According to r²SCAN on r²SCAN+rVV10 geometries, a C atom (in C8H18MoN2; bonded to N and 3 C; one of 2 alike) of the adsorbed product of the step O-Mo(NtBu)2(NMe2)* + H → O-Mo(NtBu)2* + HNMe2 (earlier: Mo(NtBu)2(NMe2)2 binds at O-H and loses NMe2 as HNMe2) on α-cristobalite SiO2(101) with 4.9 single silanols per nm² (coverage 0.61 per nm²) (remark: the product may have lower forms) has a ground-state Bader charge of C of 0.46 e, a Q<sub>Bader</sub> of C (final state, incl. core-hole charge) of -0.69 e, an extra electrons in the adsorbate's Bader volumes with the core hole relative to the ground state (overestimate of charge transfer) of 0.12 and a range of initial-state C 1s core-level shifts among like atoms (max − min) of 0.16 eV.